{"formula": "Co₂PdZn₈", "sg": "Immm", "xc": "r²SCAN", "states at the Fermi level per eV per atom of its element (Co 3d)": 0.90, "states at the Fermi level per eV per atom of its element (Pd 4d)": 0.13, "states at the Fermi level per eV per atom of its element (Zn 3d)": 0.008}
{"formula": "RbCuHfTe₂Se", "sg": "Cmcm", "xc": "r²SCAN+rVV10", "nearest neighbours (Cu–Se) [Å]": 2.45, "nearest neighbours (Cu–Te) [Å]": 2.57, "nearest neighbours (Hf–Se) [Å]": 2.74, "nearest neighbours (Rb–Se) [Å]": 3.49}
{"formula": "C₁₀H₄Br₂N₄S₄", "sg": "P2₁/c", "xc": "r²SCAN+rVV10", "field gradient Vzz (Br) [×10²¹ V/m²]": 78.6, "field gradient's asymmetry (Br)": 0.05, "quadrupole coupling size (Br) [MHz]": 587, "highest NQR line (Br) [MHz]": 294}
{"formula": "CaRh₃Zn₂", "sg": "P6/mmm", "xc": "r²SCAN", "theoretical band gap [eV]": 0.00}
{"formula": "Sm₂Te₄O₁₁", "sg": "C2/c", "xc": "r²SCAN", "electron density of states mass [m_e]": 3.8, "effective density of conduction states at 300 K [per cm³]": 1.8e+20, "distance to the next conduction band [eV]": 0.01, "hole mass [m_e]": 2.1, "hole density of states mass [m_e]": 2.3, "effective density of valence states at 300 K [per cm³]": 8.9e+19}
{"formula": "NaTlTiCl₆", "sg": "P312", "xc": "r²SCAN+rVV10", "field gradient Vzz (Ti) [×10²¹ V/m²]": -0.21, "field gradient's asymmetry (Ti)": 0.00, "quadrupole coupling size (Ti) [MHz]": 1.23, "highest NQR line (Ti) [MHz]": 0.264, "field gradient Vzz (Cl) [×10²¹ V/m²]": 9.20, "field gradient's asymmetry (Cl)": 0.21}
{"formula": "Sc₄PdCu₃", "sg": "P4/mmm", "xc": "r²SCAN", "width of hyperbolic range [eV]": 0.00, "mean interband ε2 from 800 to 2500 nm": 19}
{"formula": "TiAuZn₄", "sg": "P6/mmm", "xc": "r²SCAN", "shear modulus [GPa]": 47.4, "Young's modulus [GPa]": 125, "Poisson ratio": 0.32, "density [g/cm³]": 9.36, "hydrostatic bulk modulus [GPa]": 117, "universal anisotropy index": 0.81}
{"formula": "Ra₂CePdO₆", "sg": "Fm3̄m", "xc": "r²SCAN", "highest NQR line (O) [MHz]": 2.03}
{"formula": "BaBiP", "sg": "Cmcm", "xc": "r²SCAN+rVV10", "mean Bader charge (Ba) [e]": 1.30, "mean Bader charge (Bi) [e]": -0.44, "mean Bader charge (P) [e]": -0.86}
{"formula": "Rb₃Tm₃ThTe₈", "sg": "R3̄m", "xc": "HSE06", "remark": "4f levels left out", "theoretical band gap [eV]": 1.91}
{"formula": "ordered Hg₀.₅Zn₀.₅S₂C₂N₂", "sg": "I4̄", "xc": "r²SCAN", "nearest neighbours (C–N) [Å]": 1.16, "nearest neighbours (C–S) [Å]": 1.64, "nearest neighbours (Zn–N) [Å]": 1.94, "nearest neighbours (Hg–S) [Å]": 2.59}